First-principles data

* Sc2TiAs2 [P4/nmm], no spin: DFT-r2SCAN density 5.00 g/cm3, crystal binding energy relative to isolated atoms 4.99 eV/atom, density of states at the Fermi energy 0.472 per eV per atom
* K2Ca2Si2O7 [P-31m]: DFT-r2SCAN density 3.10 g/cm3, E_compound − E_competing phases 11 meV per atom, crystal binding energy relative to isolated atoms 5.65 eV/atom
* ordered HfTe0.875Se4.125 [C2/m], nonmagnetic calculation: vdW-DF-cx density 6.60 g/cm3
* Zr12Ta8C20N [R3m], no spin: DFT-r2SCAN density 9.35 g/cm3, crystal binding energy relative to isolated atoms 7.84 eV/atom, density of states at the Fermi energy 0.194 per eV per atom
* Hg7Cd24MoTe32 [P-42m]: r2SCAN+rVV10 density 6.22 g/cm3, E_compound − E_competing phases 46 meV per atom, crystal binding energy relative to isolated atoms 2.31 eV/atom, density of states at the Fermi energy 0.00 per eV per atom
* Th2Al [I4/mcm]: DFT-r2SCAN density 9.63 g/cm3, E_compound − E_competing phases -6 meV per atom, crystal binding energy relative to isolated atoms 5.41 eV/atom, density of states at the Fermi energy 0.95 per eV per atom [measured: density 9.67 g/cm³]
* CsLi2BS3 [Pnma]: r2SCAN+rVV10 density 2.67 g/cm3, E_compound − E_competing phases -11 meV per atom, crystal binding energy relative to isolated atoms 4.04 eV/atom
* KLaO2 [R-3m]: DFT-r2SCAN density 4.69 g/cm3, E_compound − E_competing phases -112 meV per atom, crystal binding energy relative to isolated atoms 5.48 eV/atom [measured: density 4.68 g/cm³ (α-NaFeO2 type, powder, directly measured, not X-ray density)]
* YScO2 [R-3m]: DFT-PBEsol density 4.21 g/cm3, E_compound − E_competing phases 67 meV per atom, density of states at the Fermi energy 0.16 per eV per atom
* SrSi7P10 [P1]: DFT-r2SCAN density 2.69 g/cm3, E_compound − E_competing phases -5 meV per atom, crystal binding energy relative to isolated atoms 4.14 eV/atom
* Mg2HgCdSe4 [I-42m]: r2SCAN+rVV10 density 5.15 g/cm3, E_compound − E_competing phases 26 meV per atom, crystal binding energy relative to isolated atoms 3.02 eV/atom
* Ag3BiSe4 [P-1]: r2SCAN+rVV10 density 7.29 g/cm3, E_compound − E_competing phases 110 meV per atom, crystal binding energy relative to isolated atoms 2.95 eV/atom
* MgMo2O4 [Fd-3m]: r2SCAN+U density 5.49 g/cm3, E_compound − E_competing phases -4 meV per atom
* MgNi7Al16O32 [Cm]: r2SCAN+U density 4.33 g/cm3, E_compound − E_competing phases 51 meV per atom
* RbCu3S2 [P-3m1]: r2SCAN+rVV10 density 3.94 g/cm3, E_compound − E_competing phases 20 meV per atom, crystal binding energy relative to isolated atoms 3.80 eV/atom
* SiTe [Cmc2_1]: r2SCAN+rVV10 density 4.50 g/cm3, E_compound − E_competing phases 59 meV per atom, crystal binding energy relative to isolated atoms 3.67 eV/atom
* La5Ir2O12 [C2/m]: DFT-r2SCAN density 7.20 g/cm3, E_compound − E_competing phases -24 meV per atom, crystal binding energy relative to isolated atoms 6.39 eV/atom
* Ba3Hf2Se7 [I4/mmm]: r2SCAN+rVV10 density 6.18 g/cm3, E_compound − E_competing phases 50 meV per atom, crystal binding energy relative to isolated atoms 5.22 eV/atom
* Ac2ZnIn [Fm-3m]: DFT-r2SCAN density 8.05 g/cm3, E_compound − E_competing phases 39 meV per atom, crystal binding energy relative to isolated atoms 3.13 eV/atom, density of states at the Fermi energy 0.91 per eV per atom
* Zr2Ga [I4/mcm]: DFT-r2SCAN density 6.86 g/cm3, E_compound − E_competing phases -13 meV per atom, crystal binding energy relative to isolated atoms 5.27 eV/atom, density of states at the Fermi energy 0.85 per eV per atom
* ZnRuO4 [Cmmm]: DFT-r2SCAN density 6.04 g/cm3, E_compound − E_competing phases 78 meV per atom, crystal binding energy relative to isolated atoms 4.28 eV/atom, density of states at the Fermi energy 0.14 per eV per atom
* Ti3TcZn2 [P4/mmm]: DFT-r2SCAN density 6.73 g/cm3, E_compound − E_competing phases 5 meV per atom, density of states at the Fermi energy 0.51 per eV per atom
* Th5CSb3 [P6_3/mcm]: DFT-r2SCAN density 10.50 g/cm3, E_compound − E_competing phases -71 meV per atom, crystal binding energy relative to isolated atoms 5.91 eV/atom, density of states at the Fermi energy 0.56 per eV per atom
* ordered Mg0.25Zn0.75Te [I-42m]: r2SCAN+rVV10 density 5.15 g/cm3, E_compound − E_competing phases 13 meV per atom, crystal binding energy relative to isolated atoms 2.74 eV/atom
* ScIrAl [Pnma]: DFT-r2SCAN density 8.59 g/cm3, E_compound − E_competing phases 21 meV per atom, crystal binding energy relative to isolated atoms 5.95 eV/atom, density of states at the Fermi energy 0.54 per eV per atom
* Pt2TiSi [Cmcm]: DFT-r2SCAN density 12.89 g/cm3, E_compound − E_competing phases 51 meV per atom, crystal binding energy relative to isolated atoms 6.11 eV/atom, density of states at the Fermi energy 0.51 per eV per atom
* IrAg8Ge8Si7P24 [Cm]: DFT-r2SCAN density 4.44 g/cm3, E_compound − E_competing phases 72 meV per atom, crystal binding energy relative to isolated atoms 3.73 eV/atom, density of states at the Fermi energy 0.18 per eV per atom
* TiO [P-62m]: r2SCAN+rVV10 density 5.21 g/cm3, E_compound − E_competing phases -81 meV per atom, crystal binding energy relative to isolated atoms 6.75 eV/atom, density of states at the Fermi energy 0.09 per eV per atom [measured: TiO (phase not stated): density 4.95 g/cm³ (298 K), cohesive energy 1238.8 kJ/mol (atomisation enthalpy at 298 K)]
* CaCd4Te5 [P3m1]: DFT-PBEsol density 5.24 g/cm3, E_compound − E_competing phases 83 meV per atom
* Pr5Pb2Bi2 [Cmce]: DFT-r2SCAN density 8.47 g/cm3, E_compound − E_competing phases 8 meV per atom, density of states at the Fermi energy 0.74 per eV per atom
* Na2HgSnS4 [I-4]: r2SCAN+rVV10 density 3.92 g/cm3, E_compound − E_competing phases 63 meV per atom, crystal binding energy relative to isolated atoms 3.13 eV/atom
* Y4AsTe3 [Cmmm]: DFT-PBEsol density 6.22 g/cm3, E_compound − E_competing phases 21 meV per atom, density of states at the Fermi energy 0.42 per eV per atom